Computed values

formula	symmetry	case	theory	remark	result
Ga5 In1 P6	R3	Si atom occupying an In lattice site, substitution level 1/4	LDA	-	calculated gap between the highest occupied and lowest unoccupied levels 0.000 eV
Mo3 Ni2 O8	P63mc	Nb atom occupying a Mo lattice site, substitution level 1/6	r2SCAN	doubtful: the cells may differ in a second way, such as a distortion that only some of them made, so their differences needn't come from the stated change	lattice parameter a 5.814 Å; unit cell dimension c 9.951 Å; mean distance between the dopant and its 6 nearest neighbours 2.034 Å; lattice volume change on a per-atom basis 2.282 %
MgGa2Te4	I-42m	-	MACE-MPA-0 (machine-learned potential)	-	wavenumber of the lowest-lying optical phonon at the Brillouin zone centre (negative if imaginary) 57.46 cm^-1
Hf2AlN MAX phase	-	neutral interstitial H atom, 32-atom supercell	PBEsol	-	electronic DOS in a window of about ±0.4 eV centered on the Fermi energy 0.331 states/eV per atom